Simulation summary

We ran MS1 on rhombohedral RuCo3Ag (#160) and found that its density of states within about 0.2 eV of the Fermi level is 0.871 states/eV per atom, its spin polarisation near the Fermi level is -19.83 % and its largest spin moment on one atom is 1.834 μB. When hexagonal Zr2Sn (#194) is calculated with mTASK, the density of states within about 0.2 eV of the Fermi level is 0.271 states/eV per atom. We ran LDA on trigonal ZrSnSe2Te2 (#164) and found that its density of states within about 0.2 eV of the Fermi level is 0.317 states/eV per atom. We ran rVV10 on trigonal TiPt2Se3Te3 (#156) and found that its density of states within about 0.2 eV of the Fermi level is 0.355 states/eV per atom, its shear modulus (Hill average) is 26.27 GPa, its Young's modulus (Hill average) is 66.46 GPa, its elastic constant C11 is 121.9 GPa, its elastic constant C12 is 38.65 GPa and its elastic constant C13 is 28.48 GPa. When tetragonal NbAu6Zn (#123) is calculated with MGGAC, the density of states within about 0.2 eV of the Fermi level is 0.433 states/eV per atom. When Ir3Si2 (P-3m1) (+2% biaxial strain in the (0001) plane, other dimensions held) is calculated with LDA (VWN), the density of states within about 0.2 eV of the Fermi level is 0.220 states/eV per atom. We ran PBEsol+SOC on tetragonal Mn4AuAl5 (#123) and found that its density of states within about 0.2 eV of the Fermi level is 0.507 states/eV per atom, its largest spin moment on one atom is 2.223 μB and its largest orbital moment on one atom, in size is 0.034 μB. When CdAsI (P21/m) (+3% biaxial strain in the (001) plane, other dimensions held) is calculated with TASK, the density of states within about 0.2 eV of the Fermi level is 0.192 states/eV per atom. We ran vdW-DF-cx on orthorhombic BAl3Sb2As2 (#35) and found that its density of states within about 0.2 eV of the Fermi level is 0.018 states/eV per atom. When tetragonal Pd2CuSn (#123) is calculated with OFR2, the density of states within about 0.2 eV of the Fermi level is 0.380 states/eV per atom and the mean Fermi velocity is 7.011 10⁵ m/s. We ran LDA on Hg2ZnTe3 (P-3m1) and found that its density of states within about 0.2 eV of the Fermi level is 0.480 states/eV per atom. We ran mBEEF on tetragonal Na5CuN2 (#139) and found that its density of states within about 0.2 eV of the Fermi level is 0.307 states/eV per atom. We ran LDA on Ta7V (Pmmm) and found that its density of states within about 0.2 eV of the Fermi level is 1.432 states/eV per atom. We ran mBEEF on monoclinic ordered Ba0.5Ca1.5SnSb2 (#5) (at 2 GPa) and found that its density of states within about 0.2 eV of the Fermi level is 0.348 states/eV per atom. When tetragonal ordered Ta0.2Nb0.8W (#123) is calculated with LAK, the density of states within about 0.2 eV of the Fermi level is 0.695 states/eV per atom. When Y3CoAl3Si2 (P-62m) is calculated with r²SCAN, the density of states within about 0.2 eV of the Fermi level is 0.264 states/eV per atom. When orthorhombic PbSiGe2 (#25) (-1.5% biaxial strain in the (001) plane) is calculated with LDA, the density of states within about 0.2 eV of the Fermi level is 0.134 states/eV per atom. We ran SOGGA on cubic NbPt3 (#221) (-1.5% uniaxial strain along [001]) and found that its density of states within about 0.2 eV of the Fermi level is 1.313 states/eV per atom, its mean Fermi velocity is 2.591 10⁵ m/s, its energy relative to the unstrained cell is 2.380 meV/atom and its uniaxial stress, positive in tension is -3.315 GPa. When rhombohedral Sc4RhCo2Mg (#166) (on the lattice of Sc4RhCo2Zn) is calculated with r²SCAN, the density of states within about 0.2 eV of the Fermi level is 0.360 states/eV per atom. We ran PBEsol on cubic LuCuO3 (#221) (on the lattice of LaCuO3) and found that its density of states within about 0.2 eV of the Fermi level is 0.217 states/eV per atom, its shear modulus (Hill average) is 64.41 GPa, its Young's modulus (Hill average) is 167.6 GPa, its elastic constant C11 is 267.7 GPa, its elastic constant C12 is 76.49 GPa and its elastic constant C44 is 49.20 GPa. We ran LDA on rhombohedral Rh2NiAl4 (#166) (-4.5% biaxial strain in the (0001) plane, other dimensions held) and found that its density of states within about 0.2 eV of the Fermi level is 0.246 states/eV per atom. We ran optB86b-vdW on monoclinic AgCu5 (#10) and found that its density of states within about 0.2 eV of the Fermi level is 0.275 states/eV per atom. When VAu (P4/mmm) (+3% uniaxial strain along [001], other dimensions held) is calculated with AM05, the density of states within about 0.2 eV of the Fermi level is 1.296 states/eV per atom and the mean Fermi velocity is 3.367 10⁵ m/s. When hexagonal Hf4MgC2As (#187) is calculated with LDA, the density of states within about 0.2 eV of the Fermi level is 0.623 states/eV per atom.